Calculated properties

Si(001)-(2×1) slab with the remaining surface sites passivated by hydrogen, band of the umbrella of SiH3 bonded to Si (2 modes per cell) at the reacting site after the step Si2H6(g) → SiH3* + SiH3* (at the two atoms of one dimer (bare Si and bare Si)), 2.4 nm² supercell | r2SCAN+rVV10 (remark: not checked against measurements; this method's intensities are noisy on Si and Ge, and weak ones by twofold or more; the product may have lower forms) | absolute IR intensity A per cell (E-field perpendicular to the surface) 200 km/mol
α-cristobalite SiO2(101) with 4.9 single silanols per nm², band of the Hf-Cl stretch of Cl bonded to Hf (one mode per cell) at the reacting site after the step O-HfCl3* + H2O → O-HfCl2(OH)* + HCl (earlier: HfCl4 binds at O-H and loses Cl as HCl), 1.6 nm² cell | rev-vdW-DF2 (remark: not checked against measurements; the product may have lower forms; less sure, as it couples to atoms that were held) | absolute IR intensity A per cell (E-field perpendicular to the surface) 34 km/mol